intermetallic La₂AuGa₃ [Fmmm, No. 69]
functional: DFT (r2SCAN)
mean Bader charge on lanthanum atoms: 1.54 e
mean Bader charge on gold atoms: -1.28 e
mean Bader charge on gallium atoms: -0.60 e

BaLaAg10 [Pmmm]
functional: DFT (r2SCAN)
mean Bader charge on barium atoms: 1.29 e
mean Bader charge on lanthanum atoms: 1.59 e
mean Bader charge on silver atoms: -0.29 e

Rb5Te2Cl2 [Cmce]
functional: r2SCAN+rVV10
mean Bader charge on rubidium atoms: 0.80 e
mean Bader charge on tellurium atoms: -1.12 e
mean Bader charge on chlorine atoms: -0.88 e

intermetallic LaHfPt₂Al [I4̄m2, No. 119]
functional: DFT (r2SCAN)
mean Bader charge on lanthanum atoms: 1.61 e
mean Bader charge on hafnium atoms: 1.58 e
mean Bader charge on platinum atoms: -2.37 e
mean Bader charge on aluminum atoms: 1.54 e

intermetallic MnAg₅Au₆ [Immm, No. 71]
functional: DFT (r2SCAN)
mean Bader charge on manganese atoms: 1.04 e
mean Bader charge on silver atoms: 0.18 e
mean Bader charge on gold atoms: -0.32 e

gadolinium platinum fluoride (GdPtF₇) [P2₁/c, No. 14]
functional: DFT (r2SCAN)
mean Bader charge on gadolinium atoms: 2.41 e
mean Bader charge on platinum atoms: 2.10 e
mean Bader charge on fluorine atoms: -0.64 e

scandium zirconium antimonide (ScZr₃Sb₂) [I4mm, No. 107]
functional: DFT (r2SCAN)
mean Bader charge on scandium atoms: 1.45 e
mean Bader charge on zirconium atoms: 0.78 e
mean Bader charge on antimony atoms: -1.90 e

ordered Ba₀.₅Ca₀.₅Zn [Pmc2₁, No. 26]
functional: DFT (r2SCAN)
mean Bader charge on barium atoms: 1.06 e
mean Bader charge on calcium atoms: 1.26 e
mean Bader charge on zinc atoms: -1.16 e

ordered Cs₁.₅Rb₀.₅AuSb [Pm, No. 6]
functional: r2SCAN+rVV10
mean Bader charge on cesium atoms: 0.71 e
mean Bader charge on rubidium atoms: 0.74 e
mean Bader charge on gold atoms: -0.71 e
mean Bader charge on antimony atoms: -0.73 e

intermetallic Zr₆PdZn₅ [Immm, No. 71]
functional: DFT (r2SCAN)
mean Bader charge on zirconium atoms: 1.17 e
mean Bader charge on palladium atoms: -1.67 e
mean Bader charge on zinc atoms: -1.07 e

Ca3Zn3Al8 [Immm]
functional: DFT (r2SCAN)
mean Bader charge on calcium atoms: 1.30 e
mean Bader charge on zinc atoms: -0.84 e
mean Bader charge on aluminum atoms: -0.17 e

intermetallic Ba₁₂MgIn₇ [R3̄, No. 148]
functional: DFT (r2SCAN)
mean Bader charge on barium atoms: 0.86 e
mean Bader charge on magnesium atoms: 1.22 e
mean Bader charge on indium atoms: -1.66 e

thallium barium iron bromide (TlBaFe₂Br₈) [P1, No. 1]
functional: r2SCAN+U+rVV10
mean Bader charge on thallium atoms: 0.72 e
mean Bader charge on barium atoms: 1.58 e
mean Bader charge on iron atoms: 1.31 e
mean Bader charge on bromine atoms: -0.61 e

intermetallic Sc₂Ag₃In₃ [Pmmm, No. 47]
functional: DFT (r2SCAN)
mean Bader charge on scandium atoms: 1.49 e
mean Bader charge on silver atoms: -0.64 e
mean Bader charge on indium atoms: -0.35 e

sodium barium titanium oxide (Na₂BaTiO₄) [I4̄2m, No. 121]
functional: DFT (r2SCAN)
mean Bader charge on sodium atoms: 0.86 e
mean Bader charge on barium atoms: 1.57 e
mean Bader charge on titanium atoms: 2.18 e
mean Bader charge on oxygen atoms: -1.37 e

BaCoOS [Cmcm, No. 63]
functional: DFT (r2SCAN)
mean Bader charge on barium atoms: 1.51 e
mean Bader charge on cobalt atoms: 1.03 e
mean Bader charge on oxygen atoms: -1.32 e
mean Bader charge on sulfur atoms: -1.21 e